Computed values

S on the Ni site at the (011) twin boundary in MnP-type NiSi, on the Ni site under the strongest compression, 1 solute/0.66 nm²
functional: r2SCAN
remark: not checked against measurements
ΔE_seg from a substitutional site in bulk NiSi (negative = attractive): 0.13 eV